Crystal & Symmetry & System & Theory & Volume [Å³ per atom] \\
\hline
CaFe2Co2B4 & No. 81 & no spin & r2SCAN & 10.0 \\
Mn2Mo3O9F4 & No. 1 & - & r2SCAN+U & 13.7 \\
CsFe2(PO4)2 & No. 82 & - & r2SCAN & 19.4 \\
ordered K0.5Na0.5AuO2 & No. 10 & - & r2SCAN+rVV10 & 14.6 \\